| compound | symmetry | system | method | remark | result |
|---|---|---|---|---|---|
| cubic NbOs₂Al | Fm3̄m, No. 225 | - | MACE-MPA-0 (machine-learned potential) | without LO-TO splitting | highest zone-center phonon frequency 302 cm-1 |
| E-phase TiNiSi | - | (100) in-plane biaxial strain of -1.5% | LDA | - | density of states within about 0.4 eV of the Fermi level 0.543 states/eV per atom |
| orthorhombic FeCo₃ | Cmmm, No. 65 | uniaxial strain ε = +1.5% along [001] | PBE | - | net magnetic moment 1.84 μB/atom |
| WMoO6 | P4cc | +0.5% biaxial strain in the (001) plane | PBE | - | energy relative to the unstrained cell 0.334 meV/atom; mean in-plane stress, positive in tension 0.725 GPa |
| rhombohedral Ba₃AsPO₈ | R3m, No. 160 | +4.5% [0001] uniaxial strain, lateral dimensions fixed | GLLB-SC | - | mean electron effective mass 0.55 m_e |
| CdP2SnS6 | - | sheet | HSE06 | - | calculated band gap 2.59 eV |
| monoclinic Cd₄HfSnO₈ | P2/m, No. 10 | (010) in-plane biaxial strain of -1% | PBEsol | doubtful | hole mass (harmonic mean over directions) 1.936 m_e |
| L11 NiCu | - | uniaxial strain ε = -2.4% along [11̄00] | LDA | doubtful | density of states within about 0.2 eV of the Fermi level 0.784 states/eV per atom; uniaxial stress, positive in tension -6.149 GPa |